{"compound": "HfNi2Ga(110)", "space_group": "Fm-3m, No. 225", "system": "8.5 Å film", "method": "HSE06", "work function [eV]": 4.01}